Relaxed structures from a DFT study of these cases:
- a 2-atom Zn cluster on Si(100)-(2×1), with one H on each dimer atom
- a single Zn adatom on Si(100)-(2×1), with one H on each dimer atom
- a 3-atom Zn cluster on Si(100)-(2×1), with one H on each dimer atom
- a 4-atom Zn cluster on Si(100)-(2×1), with one H on each dimer atom
- a 5-atom Zn cluster on Si(100)-(2×1), with one H on each dimer atom
- a 6-atom Zn cluster on Si(100)-(2×1), with one H on each dimer atom

They can include metastable forms and reference structures, such as a clean host or a free molecule. Learned potentials proposed many of the starting structures, and made any amorphous part.

A slab (H24Si56Zn4), relaxed in r2SCAN+rVV10 with the first 32 atoms held:
84
Lattice="10.8715 0 0 0 10.8715 0 0 0 28.8" pbc="T T F"
H 0.804 0.807 2.006
H 6.238 0.805 2
H 1.911 1.913 2.006
H 7.349 1.916 2
H 3.522 3.525 2.006
H 8.956 3.523 2
H 4.629 4.631 2.006
H 10.066 4.633 2
H 0.802 6.241 2
H 6.24 6.243 2.006
H 7.347 7.349 2.006
H 1.913 7.351 2
H 3.52 8.959 2
H 8.958 8.961 2.006
H 4.631 10.069 2
H 10.064 10.067 2.006
Si -0.001 0.001 2.928
Si 5.434 0.001 2.928
Si 2.716 2.719 2.928
Si 8.152 2.719 2.928
Si -0.001 5.437 2.928
Si 5.434 5.437 2.928
Si 2.716 8.155 2.928
Si 8.152 8.155 2.928
Si 4.076 1.36 4.287
Si 9.511 1.36 4.287
Si 1.358 4.078 4.287
Si 6.793 4.078 4.287
Si 4.076 6.796 4.287
Si 9.511 6.796 4.287
Si 1.358 9.514 4.287
Si 6.793 9.514 4.287
Si 8.13 0.019 5.644
Si 5.452 2.696 5.644
Si 10.852 2.742 5.643
Si 8.175 5.419 5.643
Si 2.7 5.459 5.641
Si 0.021 8.138 5.641
Si 5.413 8.172 5.641
Si 2.733 10.851 5.641
Si 1.358 1.359 6.928
Si 4.075 4.079 6.928
Si 6.792 6.796 6.928
Si 9.512 9.514 6.928
Si 6.778 1.344 7.076
Si 9.526 4.093 7.076
Si 1.376 6.814 7.071
Si 4.058 9.496 7.071
Si 10.868 0.003 8.249
Si 2.716 2.719 8.246
Si 5.436 5.435 8.249
Si 8.152 8.155 8.246
Si 8.152 2.719 8.433
Si 0.03 5.468 8.469
Si 2.717 8.155 8.515
Si 5.403 10.841 8.471
Si 9.557 1.314 9.693
Si 6.747 4.124 9.693
Si 3.994 1.403 9.752
Si 1.438 4.034 9.751
Si 4.157 6.715 9.783
Si 9.468 6.876 9.752
Si 6.837 9.432 9.752
Si 1.277 9.595 9.783
Si 2.125 0.584 10.948
Si 0.432 2.278 10.934
Si 5 3.161 10.933
Si 3.307 4.855 10.946
Si 7.712 5.87 10.934
Si 6.018 7.563 10.948
Si 10.288 8.745 10.947
Si 8.594 10.438 10.933
Zn 1.845 7.283 11.58
Zn 3.604 9.042 11.576
Zn 0.042 5.48 11.662
Zn 5.406 10.843 11.664
H 0.065 2.601 12.346
H 5.366 2.841 12.346
H 8.034 5.503 12.346
H 8.275 10.804 12.347
H 2.408 0.307 12.393
H 3.024 5.133 12.392
H 5.74 7.846 12.393
H 10.566 8.463 12.393

A slab (H24Si56Zn4), relaxed in r2SCAN+rVV10 with the first 32 atoms held:
84
Lattice="10.8715 0 0 0 10.8715 0 0 0 28.8" pbc="T T F"
H 0.804 0.807 2.006
H 6.238 0.805 2
H 1.911 1.913 2.006
H 7.349 1.916 2
H 3.522 3.525 2.006
H 8.956 3.523 2
H 4.629 4.631 2.006
H 10.066 4.633 2
H 0.802 6.241 2
H 6.24 6.243 2.006
H 7.347 7.349 2.006
H 1.913 7.351 2
H 3.52 8.959 2
H 8.958 8.961 2.006
H 4.631 10.069 2
H 10.064 10.067 2.006
Si -0.001 0.001 2.928
Si 5.434 0.001 2.928
Si 2.716 2.719 2.928
Si 8.152 2.719 2.928
Si -0.001 5.437 2.928
Si 5.434 5.437 2.928
Si 2.716 8.155 2.928
Si 8.152 8.155 2.928
Si 4.076 1.36 4.287
Si 9.511 1.36 4.287
Si 1.358 4.078 4.287
Si 6.793 4.078 4.287
Si 4.076 6.796 4.287
Si 9.511 6.796 4.287
Si 1.358 9.514 4.287
Si 6.793 9.514 4.287
Si 8.136 0.023 5.641
Si 5.457 2.703 5.641
Si 10.852 2.742 5.647
Si 8.175 5.419 5.647
Si 2.694 5.455 5.645
Si 0.017 8.132 5.644
Si 5.415 8.168 5.64
Si 2.73 10.853 5.64
Si 1.351 1.356 6.932
Si 4.078 4.08 6.926
Si 6.789 6.79 6.933
Si 9.513 9.516 6.926
Si 6.809 1.376 7.067
Si 9.53 4.096 7.083
Si 1.34 6.779 7.077
Si 4.056 9.494 7.057
Si 2.721 2.715 8.239
Si 8.148 8.159 8.24
Si 5.43 5.432 8.257
Si 10.865 10.868 8.257
Si 5.428 10.866 8.407
Si 8.179 2.746 8.472
Si 0.001 5.439 8.529
Si 2.689 8.127 8.468
Si 4.024 1.39 9.675
Si 6.823 9.463 9.675
Si 9.593 1.323 9.761
Si 1.446 3.97 9.796
Si 6.757 4.16 9.761
Si 4.093 6.695 9.756
Si 9.404 6.885 9.796
Si 1.257 9.532 9.755
Si 2.291 0.41 10.926
Si 5.01 3.113 10.927
Si 5.843 7.729 10.926
Si 8.547 10.448 10.927
Si 0.602 2.106 10.969
Si 3.323 4.807 10.974
Si 7.54 6.041 10.97
Si 10.241 8.761 10.974
Zn 1.652 7.09 11.417
Zn 8.854 3.421 11.637
Zn 10.709 5.275 11.809
H 2.696 0.042 12.316
H 5.381 2.717 12.319
H 5.476 8.134 12.316
H 8.15 10.819 12.319
H 0.324 2.391 12.418
H 3.044 5.103 12.414
H 7.824 5.763 12.418
H 10.537 8.482 12.414
Zn 9.675 4.24 14.003

A slab (H24Si56Zn4), relaxed in PBEsol with the first 32 atoms held:
84
Lattice="10.8715 0 0 0 10.8715 0 0 0 28.8" pbc="T T F"
H 0.804 0.807 2.006
H 6.238 0.805 2
H 1.911 1.913 2.006
H 7.349 1.916 2
H 3.522 3.525 2.006
H 8.956 3.523 2
H 4.629 4.631 2.006
H 10.066 4.633 2
H 0.802 6.241 2
H 6.24 6.243 2.006
H 7.347 7.349 2.006
H 1.913 7.351 2
H 3.52 8.959 2
H 8.958 8.961 2.006
H 4.631 10.069 2
H 10.064 10.067 2.006
Si -0.001 0.001 2.928
Si 5.434 0.001 2.928
Si 2.716 2.719 2.928
Si 8.152 2.719 2.928
Si -0.001 5.437 2.928
Si 5.434 5.437 2.928
Si 2.716 8.155 2.928
Si 8.152 8.155 2.928
Si 4.076 1.36 4.287
Si 9.511 1.36 4.287
Si 1.358 4.078 4.287
Si 6.793 4.078 4.287
Si 4.076 6.796 4.287
Si 9.511 6.796 4.287
Si 1.358 9.514 4.287
Si 6.793 9.514 4.287
Si 8.129 0.021 5.641
Si 5.455 2.696 5.641
Si 10.85 2.743 5.64
Si 8.176 5.417 5.64
Si 2.7 5.46 5.637
Si 0.021 8.139 5.637
Si 5.412 8.171 5.637
Si 2.733 10.85 5.637
Si 1.356 1.358 6.921
Si 4.077 4.08 6.921
Si 6.792 6.794 6.921
Si 9.513 9.516 6.921
Si 6.779 1.345 7.074
Si 9.526 4.093 7.073
Si 1.378 6.816 7.063
Si 4.055 9.493 7.063
Si 10.867 0.005 8.246
Si 2.716 2.719 8.235
Si 5.438 5.433 8.246
Si 8.153 8.155 8.235
Si 8.152 2.719 8.431
Si 0.031 5.47 8.456
Si 2.716 8.155 8.51
Si 5.401 10.84 8.457
Si 9.559 1.313 9.692
Si 3.996 1.403 9.732
Si 1.436 4.036 9.732
Si 6.746 4.126 9.693
Si 9.469 6.875 9.733
Si 6.836 9.434 9.732
Si 4.157 6.715 9.771
Si 1.277 9.595 9.771
Si 2.133 0.584 10.93
Si 0.441 2.281 10.921
Si 4.991 3.158 10.92
Si 3.3 4.855 10.929
Si 7.714 5.879 10.921
Si 6.017 7.571 10.929
Si 10.289 8.738 10.929
Si 8.591 10.43 10.92
Zn 1.836 7.275 11.435
Zn 3.612 9.051 11.43
Zn 0.026 5.464 11.602
Zn 5.422 10.86 11.602
H 0.075 2.627 12.342
H 5.356 2.813 12.343
H 8.06 5.514 12.343
H 8.247 10.794 12.342
H 2.444 0.28 12.38
H 2.99 5.158 12.379
H 5.713 7.883 12.379
H 10.592 8.429 12.38

A slab (H24Si56Zn4), relaxed in rev-vdW-DF2 with the first 32 atoms held:
84
Lattice="10.8715 0 0 0 10.8715 0 0 0 28.8" pbc="T T F"
H 0.804 0.807 2.006
H 6.238 0.805 2
H 1.911 1.913 2.006
H 7.349 1.916 2
H 3.522 3.525 2.006
H 8.956 3.523 2
H 4.629 4.631 2.006
H 10.066 4.633 2
H 0.802 6.241 2
H 6.24 6.243 2.006
H 7.347 7.349 2.006
H 1.913 7.351 2
H 3.52 8.959 2
H 8.958 8.961 2.006
H 4.631 10.069 2
H 10.064 10.067 2.006
Si -0.001 0.001 2.928
Si 5.434 0.001 2.928
Si 2.716 2.719 2.928
Si 8.152 2.719 2.928
Si -0.001 5.437 2.928
Si 5.434 5.437 2.928
Si 2.716 8.155 2.928
Si 8.152 8.155 2.928
Si 4.076 1.36 4.287
Si 9.511 1.36 4.287
Si 1.358 4.078 4.287
Si 6.793 4.078 4.287
Si 4.076 6.796 4.287
Si 9.511 6.796 4.287
Si 1.358 9.514 4.287
Si 6.793 9.514 4.287
Si 8.128 0.018 5.653
Si 5.452 2.695 5.653
Si 10.853 2.743 5.652
Si 8.176 5.42 5.653
Si 2.698 5.459 5.652
Si 0.021 8.136 5.652
Si 5.412 8.174 5.653
Si 2.736 10.851 5.653
Si 1.361 1.364 6.944
Si 4.072 4.074 6.945
Si 6.797 6.8 6.945
Si 9.508 9.51 6.945
Si 6.774 1.34 7.094
Si 9.531 4.098 7.094
Si 1.374 6.812 7.094
Si 4.06 9.498 7.095
Si 10.865 0.006 8.262
Si 2.716 2.719 8.283
Si 5.44 5.432 8.262
Si 8.152 8.155 8.283
Si 8.152 2.719 8.448
Si 0.03 5.468 8.508
Si 2.717 8.155 8.543
Si 5.403 10.842 8.51
Si 9.556 1.315 9.717
Si 6.748 4.123 9.717
Si 3.996 1.401 9.789
Si 1.436 4.038 9.789
Si 4.162 6.709 9.797
Si 9.471 6.875 9.789
Si 6.834 9.435 9.789
Si 1.271 9.601 9.798
Si 2.125 0.579 10.983
Si 0.431 2.273 10.967
Si 5.001 3.166 10.967
Si 3.308 4.86 10.982
Si 7.706 5.87 10.967
Si 6.012 7.563 10.983
Si 10.293 8.746 10.982
Si 8.6 10.439 10.967
Zn 1.819 7.257 11.679
Zn 3.624 9.063 11.67
Zn 5.472 0.038 11.994
Zn 10.842 5.409 11.992
H 2.397 0.303 12.442
H 0.051 2.583 12.39
H 5.38 2.857 12.39
H 3.037 5.136 12.441
H 8.017 5.489 12.39
H 5.736 7.834 12.442
H 10.569 8.475 12.442
H 8.291 10.818 12.39

A slab (H24Si56Zn4), relaxed in PBEsol with the first 32 atoms held:
84
Lattice="10.8715 0 0 0 10.8715 0 0 0 28.8" pbc="T T F"
H 0.804 0.807 2.006
H 6.238 0.805 2
H 1.911 1.913 2.006
H 7.349 1.916 2
H 3.522 3.525 2.006
H 8.956 3.523 2
H 4.629 4.631 2.006
H 10.066 4.633 2
H 0.802 6.241 2
H 6.24 6.243 2.006
H 7.347 7.349 2.006
H 1.913 7.351 2
H 3.52 8.959 2
H 8.958 8.961 2.006
H 4.631 10.069 2
H 10.064 10.067 2.006
Si -0.001 0.001 2.928
Si 5.434 0.001 2.928
Si 2.716 2.719 2.928
Si 8.152 2.719 2.928
Si -0.001 5.437 2.928
Si 5.434 5.437 2.928
Si 2.716 8.155 2.928
Si 8.152 8.155 2.928
Si 4.076 1.36 4.287
Si 9.511 1.36 4.287
Si 1.358 4.078 4.287
Si 6.793 4.078 4.287
Si 4.076 6.796 4.287
Si 9.511 6.796 4.287
Si 1.358 9.514 4.287
Si 6.793 9.514 4.287
Si 8.135 0.024 5.638
Si 5.457 2.702 5.638
Si 10.852 2.743 5.642
Si 8.175 5.418 5.642
Si 2.694 5.456 5.641
Si 0.017 8.132 5.64
Si 5.415 8.169 5.637
Si 2.731 10.853 5.637
Si 1.351 1.356 6.926
Si 4.077 4.08 6.92
Si 6.789 6.79 6.926
Si 9.514 9.516 6.92
Si 6.804 1.371 7.062
Si 9.53 4.097 7.073
Si 1.343 6.781 7.068
Si 4.057 9.495 7.052
Si 2.719 2.716 8.233
Si 8.149 8.158 8.233
Si 5.43 5.433 8.251
Si 10.866 10.869 8.25
Si 5.426 10.865 8.407
Si 8.176 2.743 8.455
Si 0.003 5.441 8.512
Si 2.692 8.131 8.459
Si 9.586 1.32 9.742
Si 4.018 1.393 9.669
Si 6.753 4.153 9.743
Si 4.098 6.701 9.743
Si 1.263 9.537 9.743
Si 6.826 9.457 9.669
Si 1.438 3.976 9.776
Si 9.409 6.877 9.777
Si 2.274 0.428 10.915
Si 0.584 2.12 10.95
Si 4.998 3.125 10.911
Si 3.313 4.817 10.949
Si 7.552 6.022 10.949
Si 5.861 7.713 10.915
Si 10.25 8.751 10.949
Si 8.558 10.437 10.911
Zn 1.633 7.072 11.294
Zn 8.847 3.414 11.551
Zn 10.7 5.267 11.731
H 2.673 0.064 12.32
H 5.369 2.736 12.318
H 5.497 8.112 12.32
H 8.169 10.808 12.317
H 0.283 2.428 12.408
H 3.015 5.135 12.396
H 7.86 5.722 12.407
H 10.568 8.453 12.396
Zn 9.663 4.23 13.922

A slab (H24Si56Zn4), relaxed in rev-vdW-DF2 with the first 32 atoms held:
84
Lattice="10.8715 0 0 0 10.8715 0 0 0 28.8" pbc="T T F"
H 0.804 0.807 2.006
H 6.238 0.805 2
H 1.911 1.913 2.006
H 7.349 1.916 2
H 3.522 3.525 2.006
H 8.956 3.523 2
H 4.629 4.631 2.006
H 10.066 4.633 2
H 0.802 6.241 2
H 6.24 6.243 2.006
H 7.347 7.349 2.006
H 1.913 7.351 2
H 3.52 8.959 2
H 8.958 8.961 2.006
H 4.631 10.069 2
H 10.064 10.067 2.006
Si -0.001 0.001 2.928
Si 5.434 0.001 2.928
Si 2.716 2.719 2.928
Si 8.152 2.719 2.928
Si -0.001 5.437 2.928
Si 5.434 5.437 2.928
Si 2.716 8.155 2.928
Si 8.152 8.155 2.928
Si 4.076 1.36 4.287
Si 9.511 1.36 4.287
Si 1.358 4.078 4.287
Si 6.793 4.078 4.287
Si 4.076 6.796 4.287
Si 9.511 6.796 4.287
Si 1.358 9.514 4.287
Si 6.793 9.514 4.287
Si 8.137 0.024 5.652
Si 5.457 2.704 5.653
Si 10.852 2.742 5.655
Si 8.175 5.419 5.655
Si 2.694 5.455 5.654
Si 0.017 8.132 5.654
Si 5.413 8.169 5.651
Si 2.731 10.851 5.651
Si 1.353 1.357 6.948
Si 4.078 4.082 6.946
Si 6.79 6.791 6.948
Si 9.515 9.517 6.946
Si 6.813 1.38 7.088
Si 9.527 4.094 7.098
Si 1.342 6.78 7.096
Si 4.052 9.49 7.082
Si 10.869 -0.001 8.283
Si 2.715 2.721 8.265
Si 5.433 5.436 8.284
Si 8.155 8.153 8.265
Si 5.429 10.867 8.431
Si 8.182 2.749 8.505
Si 0 5.438 8.546
Si 2.686 8.124 8.506
Si 4.026 1.395 9.702
Si 6.829 9.465 9.703
Si 9.599 1.324 9.785
Si 1.442 3.989 9.823
Si 6.758 4.166 9.785
Si 4.107 6.702 9.792
Si 9.423 6.88 9.823
Si 1.264 9.545 9.791
Si 2.291 0.43 10.963
Si 0.596 2.128 11.006
Si 5.007 3.124 10.954
Si 3.317 4.819 11.005
Si 7.562 6.034 11.007
Si 5.864 7.729 10.964
Si 10.253 8.756 11.005
Si 8.558 10.446 10.955
Zn 10.835 5.401 12.012
Zn 1.992 7.429 11.978
Zn 8.786 3.352 12.059
H 2.697 0.066 12.366
H 5.368 2.723 12.358
H 5.5 8.135 12.366
H 8.159 10.81 12.359
H 0.33 2.418 12.464
H 3.031 5.09 12.458
H 7.853 5.768 12.464
H 10.524 8.47 12.459
Zn 9.867 4.426 14.401

A slab (H24Si56Zn5), relaxed in r2SCAN+rVV10 with the first 32 atoms held:
85
Lattice="10.8715 0 0 0 10.8715 0 0 0 28.8" pbc="T T F"
H 0.804 0.807 2.006
H 6.238 0.805 2
H 1.911 1.913 2.006
H 7.349 1.916 2
H 3.522 3.525 2.006
H 8.956 3.523 2
H 4.629 4.631 2.006
H 10.066 4.633 2
H 0.802 6.241 2
H 6.24 6.243 2.006
H 7.347 7.349 2.006
H 1.913 7.351 2
H 3.52 8.959 2
H 8.958 8.961 2.006
H 4.631 10.069 2
H 10.064 10.067 2.006
Si -0.001 0.001 2.928
Si 5.434 0.001 2.928
Si 2.716 2.719 2.928
Si 8.152 2.719 2.928
Si -0.001 5.437 2.928
Si 5.434 5.437 2.928
Si 2.716 8.155 2.928
Si 8.152 8.155 2.928
Si 4.076 1.36 4.287
Si 9.511 1.36 4.287
Si 1.358 4.078 4.287
Si 6.793 4.078 4.287
Si 4.076 6.796 4.287
Si 9.511 6.796 4.287
Si 1.358 9.514 4.287
Si 6.793 9.514 4.287
Si 8.127 0.021 5.646
Si 5.449 2.696 5.647
Si 10.851 2.743 5.644
Si 8.182 5.414 5.641
Si 2.692 5.458 5.646
Si 0.021 8.127 5.643
Si 5.413 8.179 5.644
Si 2.739 10.857 5.645
Si 1.364 1.371 6.922
Si 4.064 4.073 6.926
Si 6.803 6.798 6.907
Si 9.508 9.504 6.914
Si 6.785 1.358 7.081
Si 9.52 4.081 7.081
Si 1.355 6.792 7.084
Si 4.078 9.521 7.079
Si 5.448 5.433 8.21
Si 8.152 8.15 8.243
Si 0.003 10.867 8.212
Si 2.703 2.731 8.271
Si 5.428 0.004 8.496
Si 8.154 2.719 8.464
Si 0 5.436 8.5
Si 2.719 8.158 8.47
Si 9.581 1.277 9.683
Si 3.993 1.436 9.748
Si 6.727 4.148 9.702
Si 4.167 6.726 9.68
Si 9.433 6.859 9.741
Si 6.864 9.436 9.732
Si 1.29 9.594 9.707
Si 1.415 4.02 9.788
Si 0.472 2.19 10.95
Si 4.95 3.229 10.945
Si 3.266 4.945 10.929
Si 7.633 5.931 10.946
Si 5.933 7.64 10.944
Si 10.364 8.673 10.913
Si 8.66 10.376 10.933
Si 2.197 0.503 10.965
H 10.856 2.501 12.327
H 5.338 2.884 12.345
H 3.136 5.542 12.329
H 7.995 5.532 12.341
H 5.529 8.006 12.335
H 10.825 8.38 12.332
H 8.307 10.761 12.332
H 2.562 0.106 12.357
Zn 0.463 5.554 12.983
Zn 2.202 3.581 13.455
Zn 9.649 7.244 14.148
Zn 1.258 8.015 14.132
Zn 2.961 5.886 14.428

A slab (H24Si56Zn5), relaxed in r2SCAN+rVV10 with the first 32 atoms held:
85
Lattice="10.8715 0 0 0 10.8715 0 0 0 28.8" pbc="T T F"
H 0.804 0.807 2.006
H 6.238 0.805 2
H 1.911 1.913 2.006
H 7.349 1.916 2
H 3.522 3.525 2.006
H 8.956 3.523 2
H 4.629 4.631 2.006
H 10.066 4.633 2
H 0.802 6.241 2
H 6.24 6.243 2.006
H 7.347 7.349 2.006
H 1.913 7.351 2
H 3.52 8.959 2
H 8.958 8.961 2.006
H 4.631 10.069 2
H 10.064 10.067 2.006
Si -0.001 0.001 2.928
Si 5.434 0.001 2.928
Si 2.716 2.719 2.928
Si 8.152 2.719 2.928
Si -0.001 5.437 2.928
Si 5.434 5.437 2.928
Si 2.716 8.155 2.928
Si 8.152 8.155 2.928
Si 4.076 1.36 4.287
Si 9.511 1.36 4.287
Si 1.358 4.078 4.287
Si 6.793 4.078 4.287
Si 4.076 6.796 4.287
Si 9.511 6.796 4.287
Si 1.358 9.514 4.287
Si 6.793 9.514 4.287
Si 8.129 0.023 5.645
Si 5.455 2.698 5.642
Si 10.847 2.74 5.648
Si 8.169 5.416 5.648
Si 2.701 5.457 5.643
Si 0.025 8.137 5.637
Si 5.414 8.174 5.648
Si 2.737 10.851 5.644
Si 1.354 1.352 6.923
Si 4.078 4.077 6.924
Si 6.786 6.79 6.932
Si 9.523 9.519 6.912
Si 6.78 1.355 7.077
Si 9.507 4.08 7.082
Si 1.368 6.806 7.066
Si 4.077 9.515 7.078
Si 2.718 2.711 8.232
Si 8.166 8.157 8.219
Si 5.422 5.435 8.263
Si 0.002 10.867 8.251
Si 8.134 2.713 8.472
Si 0.009 5.457 8.457
Si 2.723 8.163 8.487
Si 5.422 10.87 8.491
Si 9.568 1.292 9.707
Si 3.988 1.427 9.744
Si 1.432 4.025 9.685
Si 6.715 4.137 9.733
Si 9.457 6.879 9.705
Si 6.884 9.446 9.7
Si 4.149 6.751 9.799
Si 1.306 9.587 9.792
Si 0.451 2.284 10.91
Si 7.703 5.904 10.928
Si 6.03 7.633 10.925
Si 8.652 10.378 10.943
Si 2.148 0.587 10.962
Si 4.925 3.21 10.967
Si 3.212 4.914 10.962
Si 10.35 8.665 10.964
Zn 3.059 8.501 11.698
H 0.075 2.674 12.302
H 2.704 5.225 12.348
H 8.108 5.545 12.32
H 8.258 10.753 12.334
H 2.434 0.311 12.404
H 5.291 2.804 12.358
H 5.831 8.039 12.357
H 10.701 8.275 12.364
Zn 4.705 9.891 13.199
Zn 5.063 5.519 13.512
Zn 3.523 7.658 14.058
Zn 2.964 5.329 15.039

A slab (H24Si56Zn5), relaxed in r2SCAN+rVV10 with the first 32 atoms held:
85
Lattice="10.8715 0 0 0 10.8715 0 0 0 28.8" pbc="T T F"
H 0.804 0.807 2.006
H 6.238 0.805 2
H 1.911 1.913 2.006
H 7.349 1.916 2
H 3.522 3.525 2.006
H 8.956 3.523 2
H 4.629 4.631 2.006
H 10.066 4.633 2
H 0.802 6.241 2
H 6.24 6.243 2.006
H 7.347 7.349 2.006
H 1.913 7.351 2
H 3.52 8.959 2
H 8.958 8.961 2.006
H 4.631 10.069 2
H 10.064 10.067 2.006
Si -0.001 0.001 2.928
Si 5.434 0.001 2.928
Si 2.716 2.719 2.928
Si 8.152 2.719 2.928
Si -0.001 5.437 2.928
Si 5.434 5.437 2.928
Si 2.716 8.155 2.928
Si 8.152 8.155 2.928
Si 4.076 1.36 4.287
Si 9.511 1.36 4.287
Si 1.358 4.078 4.287
Si 6.793 4.078 4.287
Si 4.076 6.796 4.287
Si 9.511 6.796 4.287
Si 1.358 9.514 4.287
Si 6.793 9.514 4.287
Si 8.129 0.029 5.644
Si 5.459 2.697 5.648
Si 10.844 2.741 5.644
Si 8.171 5.414 5.647
Si 2.701 5.459 5.646
Si 0.024 8.133 5.646
Si 5.411 8.174 5.648
Si 2.74 10.847 5.647
Si 1.351 1.356 6.914
Si 4.082 4.081 6.925
Si 6.788 6.791 6.927
Si 9.515 9.523 6.911
Si 6.795 1.362 7.089
Si 9.505 4.075 7.083
Si 1.367 6.797 7.081
Si 4.076 9.509 7.087
Si 10.87 0.001 8.244
Si 2.708 2.718 8.222
Si 8.151 8.169 8.219
Si 5.439 5.43 8.264
Si 8.153 2.716 8.502
Si 0.002 5.436 8.466
Si 2.72 8.153 8.5
Si 5.435 10.87 8.486
Si 9.585 1.282 9.741
Si 3.991 1.432 9.705
Si 1.419 3.999 9.71
Si 9.453 6.887 9.682
Si 6.873 9.442 9.725
Si 1.286 9.59 9.736
Si 6.732 4.145 9.767
Si 4.147 6.717 9.753
Si 4.902 3.221 10.943
Si 7.69 5.963 10.931
Si 5.961 7.643 10.949
Si 10.365 8.653 10.948
Si 2.215 0.514 10.952
Si 0.505 2.217 10.954
Si 3.197 4.919 10.951
Si 8.659 10.359 10.961
H 2.611 0.139 12.344
H 0.133 2.608 12.348
H 5.192 2.709 12.334
H 2.78 5.269 12.344
H 8.177 5.639 12.306
H 5.599 8.072 12.349
H 10.738 8.247 12.337
H 8.273 10.733 12.356
Zn 7.34 3.171 13.577
Zn 5.66 5.188 13.653
Zn 4.135 7.214 14.299
Zn 6.899 7.293 14.54
Zn 4.808 3.014 14.737

A slab (H24Si56Zn5), relaxed in r2SCAN+rVV10 with the first 32 atoms held:
85
Lattice="10.8715 0 0 0 10.8715 0 0 0 28.8" pbc="T T F"
H 0.804 0.807 2.006
H 6.238 0.805 2
H 1.911 1.913 2.006
H 7.349 1.916 2
H 3.522 3.525 2.006
H 8.956 3.523 2
H 4.629 4.631 2.006
H 10.066 4.633 2
H 0.802 6.241 2
H 6.24 6.243 2.006
H 7.347 7.349 2.006
H 1.913 7.351 2
H 3.52 8.959 2
H 8.958 8.961 2.006
H 4.631 10.069 2
H 10.064 10.067 2.006
Si -0.001 0.001 2.928
Si 5.434 0.001 2.928
Si 2.716 2.719 2.928
Si 8.152 2.719 2.928
Si -0.001 5.437 2.928
Si 5.434 5.437 2.928
Si 2.716 8.155 2.928
Si 8.152 8.155 2.928
Si 4.076 1.36 4.287
Si 9.511 1.36 4.287
Si 1.358 4.078 4.287
Si 6.793 4.078 4.287
Si 4.076 6.796 4.287
Si 9.511 6.796 4.287
Si 1.358 9.514 4.287
Si 6.793 9.514 4.287
Si 8.135 0.022 5.64
Si 5.455 2.701 5.644
Si 10.852 2.738 5.647
Si 8.171 5.418 5.648
Si 2.696 5.454 5.64
Si 0.017 8.135 5.644
Si 5.415 8.174 5.65
Si 2.736 10.854 5.653
Si 1.355 1.363 6.939
Si 4.07 4.076 6.924
Si 6.795 6.795 6.937
Si 9.513 9.519 6.924
Si 6.807 1.368 7.066
Si 9.512 4.077 7.075
Si 1.35 6.782 7.066
Si 4.077 9.512 7.085
Si 5.428 5.427 8.247
Si 8.163 8.161 8.248
Si 10.859 0.007 8.257
Si 2.71 2.731 8.258
Si 5.453 0.015 8.464
Si 8.161 2.721 8.484
Si 10.868 5.428 8.484
Si 2.703 8.136 8.463
Si 4.026 1.436 9.71
Si 4.122 6.714 9.714
Si 6.875 9.467 9.714
Si 1.282 9.564 9.709
Si 9.579 1.309 9.792
Si 1.408 4.011 9.793
Si 6.731 4.134 9.764
Si 9.456 6.858 9.766
Si 2.278 0.44 10.921
Si 7.56 6.029 10.892
Si 5.862 7.727 10.929
Si 0.577 2.14 10.97
Si 4.925 3.217 10.974
Si 3.226 4.934 10.98
Si 10.372 8.665 10.975
Si 8.656 10.364 10.98
Zn 8.511 3.13 11.816
Zn 10.467 5.083 11.813
H 2.66 0.058 12.315
H 7.872 5.709 12.338
H 5.474 8.114 12.318
H 0.289 2.428 12.414
H 5.293 2.822 12.37
H 2.872 5.324 12.381
H 10.769 8.298 12.37
H 8.266 10.719 12.381
Zn 8.96 4.645 13.913
Zn 8.282 7.219 14.13
Zn 6.389 5.317 14.153

A slab (H24Si56Zn5), relaxed in r2SCAN+rVV10 with the first 32 atoms held:
85
Lattice="10.8715 0 0 0 10.8715 0 0 0 28.8" pbc="T T F"
H 0.804 0.807 2.006
H 6.238 0.805 2
H 1.911 1.913 2.006
H 7.349 1.916 2
H 3.522 3.525 2.006
H 8.956 3.523 2
H 4.629 4.631 2.006
H 10.066 4.633 2
H 0.802 6.241 2
H 6.24 6.243 2.006
H 7.347 7.349 2.006
H 1.913 7.351 2
H 3.52 8.959 2
H 8.958 8.961 2.006
H 4.631 10.069 2
H 10.064 10.067 2.006
Si -0.001 0.001 2.928
Si 5.434 0.001 2.928
Si 2.716 2.719 2.928
Si 8.152 2.719 2.928
Si -0.001 5.437 2.928
Si 5.434 5.437 2.928
Si 2.716 8.155 2.928
Si 8.152 8.155 2.928
Si 4.076 1.36 4.287
Si 9.511 1.36 4.287
Si 1.358 4.078 4.287
Si 6.793 4.078 4.287
Si 4.076 6.796 4.287
Si 9.511 6.796 4.287
Si 1.358 9.514 4.287
Si 6.793 9.514 4.287
Si 8.127 0.022 5.644
Si 5.449 2.696 5.646
Si 10.851 2.744 5.642
Si 8.183 5.413 5.64
Si 2.692 5.458 5.645
Si 0.022 8.127 5.641
Si 5.413 8.18 5.642
Si 2.74 10.856 5.644
Si 1.364 1.372 6.925
Si 4.065 4.074 6.929
Si 6.804 6.799 6.908
Si 9.51 9.505 6.914
Si 6.785 1.358 7.083
Si 9.52 4.081 7.084
Si 1.356 6.793 7.087
Si 4.078 9.521 7.082
Si 5.449 5.434 8.21
Si 8.153 8.151 8.243
Si 0.004 10.867 8.212
Si 2.702 2.733 8.274
Si 5.427 0.005 8.497
Si 8.154 2.718 8.463
Si 0.001 5.436 8.501
Si 2.719 8.158 8.471
Si 9.582 1.273 9.686
Si 6.726 4.152 9.704
Si 4.169 6.721 9.684
Si 9.433 6.863 9.745
Si 6.866 9.434 9.735
Si 1.287 9.597 9.711
Si 3.99 1.439 9.755
Si 1.416 4.02 9.796
Si 4.95 3.232 10.947
Si 3.27 4.943 10.939
Si 7.632 5.934 10.945
Si 5.934 7.64 10.942
Si 10.362 8.676 10.917
Si 8.66 10.375 10.934
Si 2.195 0.505 10.969
Si 0.473 2.189 10.953
H 10.844 2.493 12.328
H 5.342 2.889 12.348
H 7.989 5.533 12.341
H 3.163 5.559 12.339
H 5.532 8.001 12.336
H 10.823 8.376 12.334
H 8.309 10.759 12.334
H 2.557 0.106 12.362
Zn 0.446 5.501 12.969
Zn 2.212 3.546 13.409
Zn 1.255 7.936 14.145
Zn 9.639 7.175 14.159
Zn 2.922 5.827 14.44
